At the RPBE level, an ordered substitutional alloy with Pt occupying 1/16 of the Mo sites in molybdenum (Mo) (#229) (Mo$_{15}$Pt cell in Pm-3m, no net charge, uniaxial-stress tension in [100], other stress components zero) (remark: not checked against measurements; earlier instabilities weren't tested) shows an ideal strength in tension (first peak of the true stress vs. strain curve) of 19.1 GPa, an ε$_{eng}$ at peak tensile stress of 11.2 % and a relative change in theoretical tensile strength σ$_{th}$ vs. the pure host of -30.4 %.
At the RPBE level, hafnium monocarbide (HfC) (#225) (tensile axis ∥ [110], all other σ$_{ij}$ = 0) (remark: the same calculation in r2SCAN missed its lab check; in r2SCAN an instability sets in before the peak) shows an ideal strength in tension (first peak of the true stress vs. strain curve) of 52.8 GPa.
At the RPBE level, the Cu-Be compound CuBe (#221) (tensile axis ∥ [111], all other σ$_{ij}$ = 0) (remark: the same calculation in r2SCAN missed its lab check; in r2SCAN an instability sets in before the peak) shows an ideal strength in tension (first peak of the true stress vs. strain curve) of 23.3 GPa.
According to HSE06 on r2SCAN geometries, indium(III) phosphide (InP) (#186) (WZ, [10$\bar{1}$0] tension, other σ$_{ij}$ = 0) (remark: the same calculation in r2SCAN missed its lab check) has an ideal strength in tension, estimated at the strain where the r2SCAN stress peaks of 12.5 GPa.
According to GGA-PBEsol, cobalt metal (Co) (#194) (tensile axis ∥ [10$\bar{1}$1], all other σ$_{ij}$ = 0) (remark: this method missed its lab check) has an ideal strength in tension (first peak of the true stress vs. strain curve) of 17.7 GPa and an ideal strength normalized by Young's modulus of 0.059.
At the GGA-PBEsol level, metallic rhodium (Rh) (#225) (uniaxial tension along [111] superimposed on a constant hydrostatic pressure of 4 GPa, other stress components relaxed, stress and strain relative to the hydrostatic state) (remark: not checked against measurements; in r2SCAN an instability sets in before the peak) shows an ideal strength in tension (first peak of the true stress vs. strain curve) of 46.5 GPa and an ε$_{eng}$ at peak tensile stress of 22.5 %.
At the GGA-PBEsol level, hafnium dioxide (HfO$_2$) (#29) (polar orthorhombic, shortest axis b and longest a, tensile loading along [010] with the other five stress components relaxed) (remark: the same calculation in r2SCAN missed its lab check) shows an ideal strength in tension (first peak of the true stress vs. strain curve) of 40.9 GPa.
At the RPBE level, an ordered substitutional alloy with Pd occupying 1/16 of the Ru sites in ruthenium metal (Ru) (#194) (charge-neutral Ru$_{15}$Pd cell with P$\bar{6}$m2 symmetry, under [0001] uniaxial tensile stress, remaining stresses zero) (remark: not checked against measurements; earlier instabilities weren't tested; the pure host has one before its peak) shows an ideal strength in tension (first peak of the true stress vs. strain curve) of 32.0 GPa, an ε$_{eng}$ at peak tensile stress of 12.5 % and a relative change in theoretical tensile strength σ$_{th}$ vs. the pure host of -19.8 %.
According to r²SCAN, titanium trialuminide (TiAl$_3$) (#139) (D0₂₂, ideal tension in [110], relaxed transverse and shear stresses) (remark: this method missed its lab check; run without spin, though a magnetic state lies lower at the highest stress) has an ideal strength in tension (first peak of the true stress vs. strain curve) of 21.1 GPa and an ideal strength normalized by Young's modulus of 0.075.
According to r²SCAN, an ordered substitutional alloy with Si occupying 1/32 of the Ge sites in germanium (Ge) (#227) (charge-neutral Ge$_{31}$Si cell with I$\bar{4}$3m symmetry, under [111] uniaxial tensile stress, remaining stresses zero) (remark: not checked against measurements; earlier instabilities weren't tested) has an ideal strength in tension (first peak of the true stress vs. strain curve) of 14.7 GPa, an ε$_{eng}$ at peak tensile stress of 17.5 % and a relative change in theoretical tensile strength σ$_{th}$ vs. the pure host of 1.2 %.
According to GGA-PBEsol, an ordered substitutional alloy with Bi occupying 1/16 of the W sites in wolfram (W) (#229) (W$_{15}$Bi cell in Pm-3m, no net charge, uniaxial-stress tension in [100], other stress components zero) (remark: not checked against measurements; earlier instabilities weren't tested) has an ideal strength in tension (first peak of the true stress vs. strain curve) of 21.0 GPa, an ε$_{eng}$ at peak tensile stress of 15 % and a relative change in theoretical tensile strength σ$_{th}$ vs. the pure host of -29.4 %.